Computed values

[r2SCAN] ordered NbAs0.5P0.5 [Imm2]: lattice parameter a = 3.388 Å, cell parameter along the b axis = 10.22 Å, lattice constant c = 11.60 Å, D_calc = 7.233 g/cm^3, mean nearest-neighbour (NN) spacing = 2.567 Å, shortest interatomic contact = 2.557 Å